Calculated properties

bare cobalt(0001), reaction MoCp2H2 → MoH(C5H5)2* + H* (MoCp2H2 = bis(cyclopentadienyl)dihydridomolybdenum), 0.84 nm² supercell, gas pressure 10 Pa by transition-state theory on optB88-vdW//r²SCAN+rVV10 (remark: r2SCAN+rVV10 missed its lab check on sticking probabilities; assumes that the H is carried off; crowded by its periodic images; the adsorbed molecule has a nearly broken bond) -> log10 of the net rate per site in s⁻¹, ignoring competing reactions (150 °C) 4.2, log10 of the net rate per site in s⁻¹, ignoring competing reactions (250 °C) 4.2, log10 of the net rate per site in s⁻¹, ignoring competing reactions (350 °C) 4.1, log10 of the net rate per site in s⁻¹, ignoring competing reactions (450 °C) 4.1
gas-phase DI channel e⁻ + CoClBr → 2e⁻ + CoCl⁺ + Br by ωB97M-V//ωB97X-D3(BJ) (remark: not checked against measurements) -> thermochemical threshold energy at 0 K 12.25 eV
Si(100)(2×1)-Cl, one Cl atop each dimer atom, etch step (*Si)SiCl3 + HCl(g) → *SiH + SiCl4(g) (HCl breaking the last Si-Si back bond; once the site has reacted with 2 HCl), lateral cell area of 1.18 nm² by transition-state theory on HSE06-D3(BJ)//r²SCAN+rVV10 (remark: r2SCAN+rVV10 missed its lab check on barriers; a higher saddle may lie on the way; a lower path may exist; includes the strain of a crowded layer; other bonds change too) -> log10 of the rate of crossing the barrier in s⁻¹ (from the gas at 1 Torr, per free site, 25 °C) -23.9, log10 of the rate of crossing the barrier in s⁻¹ (from the gas at 1 Torr, per free site, 250 °C) -12.4, log10 of the rate of crossing the barrier in s⁻¹ (from the gas at 1 Torr, per free site, 600 °C) -6.2, log10 of the rate constant of crossing the barrier in s⁻¹ (from the adsorbed state, 25 °C) -18.1, log10 of the rate constant of crossing the barrier in s⁻¹ (from the adsorbed state, 250 °C) -5.7
bixbyite In$_{2}$O$_{3}$(111) fluorinated to 3.4 bridge-bonded F atoms nm⁻², surface O atom (bonded to 4 In; 1.8 Å below the surface's top heavy atom; one of 9 alike) by r²SCAN on r²SCAN+rVV10 geometries -> Bader charge of O (ground state) -1.26 e, Bader charge of O (with the core hole, counting its charge) -0.81 e, range of the initial-state O 1s shifts over the like atoms (highest less lowest) 0.13 eV
a-InGaZnO$_{4}$ cooled at a rate of 270 × 10¹² K/s, O atom (bonded to 2 Ga and 1 Zn; 3.94 Å from the defect) at an O vacancy holding one H (charge +1; as H on metal; the missing O was bonded to 2 In, 1 Ga and 1 Zn; nearest metals Ga at 1.8 Å, In at 2.2 Å, In at 2.3 Å, Zn at 2.4 Å and In at 3.6 Å) by HSE06 on r²SCAN geometries (remark: such values missed their lab check; a learned potential made the glass) -> quadrupole coupling C_Q of ¹⁷O 5.94 MHz
CuAl2 (I4/mcm), free-standing 3.11 nm thick (110) film, 29 atomic layers, both faces Al-terminated and cut 1.35 Å above the next Al layer, 300 K, current along [001], by projection on atomic spheres by r2SCAN -> share of the ballistic conductance (layer 13 from the top, Al) 3.3 %, share of the ballistic conductance (layer 14 from the top, Al) 1.6 %, share of the ballistic conductance (layer 15 from the top, Cu) 7.7 %, share of the ballistic conductance (layer 16 from the top, Al) 1.6 %, share of the ballistic conductance (layer 17 from the top, Al) 3.3 %, share of the ballistic conductance (layer 18 from the top, Al) 1.6 %
CH$_{3}$CH(CH$_{3}$)OH(a) → CH$_{3}$CH(CH$_{2}$)OH(a) + H(a) on the Ir(111) facet by harmonic transition-state theory on r²SCAN+rVV10//rev-vdW-DF2 (remark: the same calculation in rev-vdW-DF2 missed its lab check on barriers) -> log10 of the forward rate constant in s⁻¹ (200 °C) 7.0, log10 of the forward rate constant in s⁻¹ (300 °C) 7.9, log10 of the forward rate constant in s⁻¹ (400 °C) 8.5, log10 of the backward rate constant in s⁻¹ (300 °C, per site at unit coverages) 5.1, log10 of the reaction probability per collision from the gas (300 °C) -0.2
single gas-phase pair of neutral Al and Cl atoms, zero of energy at infinitely separated atoms, lowest electronic state obtained by scalar-relativistic ωB97M-V (remark: not checked against measurements) -> interaction energy (0.4 Å apart) 1081.8 eV, interaction energy (0.45 Å apart) 798.9 eV, interaction energy (0.5 Å apart) 588.7 eV, interaction energy (0.6 Å apart) 336.8 eV, interaction energy (0.7 Å apart) 206.7 eV, interaction energy (0.8 Å apart) 134.5 eV
gas-phase reaction cyclo[CH(SiCl3)CHCHCHCH] → cyclo[C(SiCl2)CHCHCHCH] + HCl by r²SCAN-D4//PBE0-D3(BJ) (remark: the same calculation in ωB97M-V missed its lab check on main-group barriers; the saddle lies below the separated products) -> activation enthalpy at 298 K (one step) 273.2 kJ/mol
a-HfO$_{2}$/a-InGaZnO$_{4}$ interface with a nearby oxygen vacancy, 2.4 Å deep in a-InGaZnO$_{4}$ from interface 1, bonded to 1 Ga, 2 In and 1 Zn, for E$_{F}$ at the valence band edge of a-InGaZnO$_{4}$ and O$_{2}$ molecules as the reservoir by HSE06 (remark: one site in one model; includes a wider rearrangement of the stack; not converged with the cell's size; a lower structure may be missing; not checked against measurements) -> formation energy (charge +2) -2.76 eV
amorphous indium zinc oxide with an atomic In:Zn ratio of 1:3, O atom (bonded to 1 In and 3 Zn; 3.21 Å from the defect) at an O vacancy holding two H (charge 0; as two H on metals; the missing O was bonded to 2 In and 2 Zn; nearest metals Zn at 1.9 Å, Zn at 2.3 Å, In at 2.4 Å, In at 2.6 Å and Zn at 2.7 Å) by LAK on r²SCAN geometries (remark: such values missed their lab check; a learned potential made the glass; includes a lasting rearrangement of the glass) -> quadrupole coupling C_Q of ¹⁷O -1.64 MHz
SiF* dissociation to F* and Si* on the Ru(0001) surface by rev-vdW-DF2 (remark: not checked against measurements) -> reaction energy (each species adsorbed separately) 1.26 eV